First-principles data

Formula & Symmetry & Method & Result \\
\hline
AlGa3PAs2Sb & P1 & DFT-HSE06 & mean bond length at the Al site for 4-fold coordination 2.486 angstrom \\
MgZrPdAg & F4̄3m, cubic & r2SCAN+D3(BJ) & density of states within about 0.4 eV of the Fermi energy 0.634 states/eV per atom \\